Experimentally, SiO2 (amorphous) has a static permittivity of 3.78 (298 K). Within PBEsol, moganite (silicon(IV) oxide) is found to have a low-frequency dielectric constant of 4.5. Within PBE, MgSe4Zn3 [P3m1] (biaxial ε∥ = +4.5%, (0001) plane) is found to have an a-axis lattice constant of 4.275 Å, a lattice constant c of 13.07 Å, a volumetric mass density of 4.307 g/cc, an average nearest-neighbor distance ⟨dNN⟩ of 2.512 Å, a minimum distance from Se to its nearest neighbors of 2.482 Å and a longest center-to-vertex distance in the Se coordination polyhedron of 2.603 Å. Within EAM (force field), hcp elemental ruthenium [P6_3/mmc] (+3.38% [0001]/[1-100] shear strain) is found to have a lowest zone-center optical phonon frequency (negative if imaginary) of 152.8 cm^-1. SnTe4W [P-6m2] was studied in rev-vdW-DF2, where its electronic density of states near the Fermi level (within about 0.2 eV) equals 0.368 states/eV per atom. In experiments on unstrained BaF2 (Fm-3m), the density is 4.89 g/cm³ (printed as specific gravity). In experiments on unstrained BaF2 (fluorite, Fm-3m), a = 6.196 Å (298 K). Within PBE, cubic barium difluoride [Fm-3m] (uniaxial strain ε = -0.8% along [111]) is found to have an a-axis lattice constant of 6.233 Å, a volumetric mass density of 4.810 g/cc and a mean transverse normal strain of 0.253 %. AlGa2N6Sc3 [P3m1] was studied in AM05 (remark: doubtful), where its directionally averaged hole effective mass (harmonic mean) equals 6.223 m₀. Within PBE, ZrTi3Si4 [Pm] (-1.2% biaxial strain in the (100) plane) is found to have a cell volume per atom of 15.4 Å³/atom. A free-standing 2D crystal of In4SSe3 was studied in PBE (remark: doubtful), where its VBM depth below vacuum equals 5.98 eV. Within PBE, FeNiPdPt [Pmmm] (biaxial ε∥ = -1.2%, (010) plane) is found to have a cell volume per atom of 13.5 Å³/atom. Al2Ga3In3N8 [Cm] (biaxial ε∥ = -3%, (100) plane) was studied in PBE, where its cell volume per atom equals 12.4 Å³/atom. murdochite-type MnNi6O8 was studied in PBEsol (remark: not the ground state), where its electronic density of states near the Fermi level (within about 0.4 eV) equals 0.727 states/eV per atom, its electron spin polarization in an energy window around EF equals -31.49 % and its maximum site-projected spin moment equals 2.713 μB. In2GaScTe6 [P-6m2] was studied in MACE-MPA-0 (machine-learned potential), where its cell volume per atom equals 33.6 Å³/atom. Within r²SCAN, HfO6Pb2Zr [P4mm] is found to have a calculated minimum direct band gap of 2.857 eV. Within MACE-MPA-0 (machine-learned potential), CMo4N3Ti8 [P-3m1] (at 8 GPa) is found to have a cell volume per atom of 12.7 Å³/atom. Within LDA, C2Pb3Si3 [P3m1] is found to have a formation energy of 1.56 eV/atom. Within LDA, Co3NiSi4 [R3] (+2.4% uniaxial strain along [0001], other dimensions held) is found to have an electronic density of states near the Fermi level (within about 0.2 eV) of 0.395 states/eV per atom and a uniaxial tensile stress (negative in compression) of 9.057 GPa.